Computed values

compound & space group & functional & total magnetic moment per atom [μB per atom] \\
\hline
ZrCs$_{2}$O$_{3}$ & Cmcm, #63 & DFT-r2SCAN & 0.0 \\